| formula | space group | functional | modulus of rigidity (G) [GPa] | tensile modulus [GPa] |
|---|---|---|---|---|
| Na7Cd2 | P-3m1 | r²SCAN+rVV10 | 4 | 10 |
| LuYO2(O2) | Cm | DFT-r2SCAN | 69 | 181 |
| Ti3SnO8 | Cmmm | DFT-r2SCAN | 112 | 290 |
| Hg5Te4S | R3m | r²SCAN+rVV10 | 12 | 33 |